Calculated properties

Formula & Symmetry & Functional & Result \\
\hline
TiRhGa & P63/mmc & r2SCAN meta-GGA & interband ε2 (3 eV) 13; interband ε2 (5 eV) 8.7 \\
tetragonal SrCaAg & I4mm & r2SCAN meta-GGA & interband ε2 (0.5 eV) 42; interband ε2 (0.75 eV) 21; interband ε2 (1 eV) 19; interband ε2 (1.25 eV) 16; interband ε2 (1.5 eV) 16; interband ε2 (2 eV) 4.7 \\
tetragonal Sc$_{5}$Ni$_{4}$Ga & P4/mmm & r2SCAN meta-GGA & interband ε2 (0.5 eV) 56; interband ε2 (0.75 eV) 27; interband ε2 (1 eV) 16; interband ε2 (1.25 eV) 13; interband ε2 (1.5 eV) 9.3; interband ε2 (2 eV) 10 \\
rhombohedral Ti$_{2}$InS & R3m & r2SCAN meta-GGA & interband ε2 (0.5 eV) 24; interband ε2 (0.75 eV) 26; interband ε2 (1 eV) 37; interband ε2 (1.25 eV) 29; interband ε2 (1.5 eV) 25; interband ε2 (2 eV) 23 \\
La2Pt6ZnB & R-3m & r2SCAN meta-GGA & interband ε2 (0.5 eV) 26; interband ε2 (0.75 eV) 28; interband ε2 (1 eV) 29; interband ε2 (1.25 eV) 30; interband ε2 (1.5 eV) 24; interband ε2 (2 eV) 23 \\
orthorhombic SrLa$_{4}$Bi$_{5}$ & Immm & r²SCAN+rVV10 & interband ε2 (3 eV) 10; interband ε2 (5 eV) 9.0 \\
ScRu6P4 & P-6m2 & r2SCAN meta-GGA & interband ε2 (3 eV) 17; interband ε2 (5 eV) 13 \\
Ba2AgZn5 & Cmcm & r2SCAN meta-GGA & interband ε2 (3 eV) 8.8; interband ε2 (5 eV) 3.4 \\
monoclinic Y$_{3}$Pd$_{4}$Sn & Pm & r2SCAN meta-GGA & interband ε2 (3 eV) 10; interband ε2 (5 eV) 7.0 \\
monoclinic Ba$_{4}$RhI$_{2}$Cl & P2/m & r²SCAN+rVV10 & interband ε2 (0.5 eV) 11; interband ε2 (0.75 eV) 4.9; interband ε2 (1 eV) 2.6; interband ε2 (1.25 eV) 2.1; interband ε2 (1.5 eV) 2.5; interband ε2 (2 eV) 5.3 \\
LiAcPt2Ge2 & P-3m1 & r2SCAN meta-GGA & interband ε2 (3 eV) 7.3; interband ε2 (5 eV) 8.0 \\
tetragonal ordered TiNiIrGa$_{0.5}$Al$_{0.5}$ & P$\bar{4}$m2 & r2SCAN meta-GGA & interband ε2 (0.5 eV) 34; interband ε2 (0.75 eV) 26; interband ε2 (1 eV) 26; interband ε2 (1.25 eV) 29; interband ε2 (1.5 eV) 33; interband ε2 (2 eV) 25 \\
Ag2InGa & R3m & r2SCAN meta-GGA & interband ε2 (3 eV) 6.9; interband ε2 (5 eV) 3.0 \\
Mg2IrIn & P4/mmm & r2SCAN meta-GGA & interband ε2 (3 eV) 12; interband ε2 (5 eV) 5.0 \\
tetragonal YPtCuSn$_{2}$ & I$\bar{4}$m2 & r2SCAN meta-GGA & interband ε2 (0.5 eV) 21; interband ε2 (0.75 eV) 24; interband ε2 (1 eV) 26; interband ε2 (1.25 eV) 13; interband ε2 (1.5 eV) 14; interband ε2 (2 eV) 14 \\
Mg5In4Bi & P4/mmm & r2SCAN meta-GGA & interband ε2 (3 eV) 9.0; interband ε2 (5 eV) 1.5 \\
La3PdAu2Hg2In & Amm2 & r2SCAN meta-GGA & interband ε2 (0.5 eV) 73; interband ε2 (0.75 eV) 40; interband ε2 (1 eV) 29; interband ε2 (1.25 eV) 23; interband ε2 (1.5 eV) 31; interband ε2 (2 eV) 14 \\
hexagonal MgRh$_{6}$P$_{4}$ & P$\bar{6}$m2 & r2SCAN meta-GGA & interband ε2 (3 eV) 17; interband ε2 (5 eV) 10 \\
La3NiIr2Zn3 & P-62m & r2SCAN meta-GGA & interband ε2 (0.5 eV) 79; interband ε2 (0.75 eV) 42; interband ε2 (1 eV) 38; interband ε2 (1.25 eV) 37; interband ε2 (1.5 eV) 25; interband ε2 (2 eV) 25 \\
Ca3MgN2 & C2/m & r²SCAN+rVV10 & interband ε2 (3 eV) 5.1; interband ε2 (5 eV) 3.5 \\
cubic AuSr3N & Pm-3m & r²SCAN+rVV10 & interband ε2 (3 eV) 6.0; interband ε2 (5 eV) 5.5 \\
rhombohedral ordered Hf$_{0.5}$Zr$_{0.5}$N & R$\bar{3}$m & r2SCAN meta-GGA & interband ε2 (3 eV) 0.93; interband ε2 (5 eV) 2.6 \\
orthorhombic V$_{2}$WIr$_{5}$ & Pbam & r2SCAN meta-GGA & interband ε2 (3 eV) 30; interband ε2 (5 eV) 10 \\
NiHf2N2 & I4/mmm & r2SCAN meta-GGA & interband ε2 (0.5 eV) 20; interband ε2 (0.75 eV) 13; interband ε2 (1 eV) 9.4; interband ε2 (1.25 eV) 8.3; interband ε2 (1.5 eV) 7.2; interband ε2 (2 eV) 7.8 \\